amorphous In-Ga-Zn oxide (In:Ga:Zn = 1:3:6), Zn atom (bonded to 4 O at 1.93 to 2.02 Å), defect-free, quenched sample 6 | DFT-r2SCAN (remark: such values missed their lab check; a learned potential made the glass; the sign means little, as η is near 1) | C_Q(⁶⁷Zn) 15.4 MHz | quadrupole asymmetry parameter η 0.93
titanium (No. 194), interstitial Ar, p(Ar) = 1 bar, compound formation neglected | RPBE on rescaled r2SCAN geometries (remark: not checked against measurements) | base-10 logarithm of the solid solubility of argon at 100 °C in atoms per matrix atom -96.8 | base-10 logarithm of the solid solubility of argon at 400 °C in atoms per matrix atom -56.8 | base-10 logarithm of the solid solubility of argon at 800 °C in atoms per matrix atom -38.2
amorphous mixed oxide of indium, gallium and zinc in the atomic proportions 2:3:1, O atom (bonded to 3 Ga; 3.96 Å from the defect) at interstitial H (charge +1; as a hydroxyl; nearest metals Ga at 2.3 Å, Zn at 2.5 Å, In at 2.6 Å, Ga at 3.0 Å and In at 3.2 Å) | LAK on r2SCAN geometries (remark: such values missed their lab check; a learned potential made the glass) | C_Q (e²qQ/h) of ¹⁷O 4.85 MHz
reaction Ru(tmm)(CO)2* → Ru(tmm)(CO)* + CO* on Al/Ru-terminated RuAl(110), tmm: trimethylenemethane | rev-vdW-DF2 | Ru–C distance in the transition state, breaking bond 2.42 angstrom | ν‡ (magnitude of the imaginary frequency, fixed slab) 220 cm⁻¹ | Bader charge on the adsorbate in the transition state (net) -2.28 e | zero-point energy correction to the forward activation energy -0.01 eV